First-principles data

GGA-PBEsol run on D019 Co3Nb(0001) slab, 4.1 Å film finished: density of states within about 0.2 eV of the Fermi level = 1.972 states/eV per atom
GGA-PBEsol run on pyrite iron diselenide(001) slab, 11.4 Å film (remark: doubtful) finished: ionization energy = 4.84 eV
LDA run on orthorhombic ordered Sc0.75In0.25N (Pmmm, No. 47), neutral missing indium atom (v_In), 32-atom cell, from the pure elements finished: defect formation energy = 5.00 eV
SevenNet-0 (machine-learned potential) run on orthorhombic NiZrSi2 (Pmn2_1, No. 31) finished: lowest optical phonon at the zone centre (negative if imaginary) = 104.8 cm⁻¹